{"formula": "H4Pb", "sg": "C2/c", "case": "under an applied pressure of 2 GPa", "xc": "HSE06+D3", "maximum distance from Pb to its first-shell neighbors [Å]": 1.749, "volume change [%]": -23.75}
{"formula": "Pb3Si3Sn2", "sg": "Amm2", "case": "-1.5% isotropic strain within the (001) plane", "xc": "DFT-r2SCAN", "maximum distance from Pb to its first-shell neighbors [Å]": 2.899, "out-of-plane strain ε⊥ for the (001) orientation [%]": 1.445}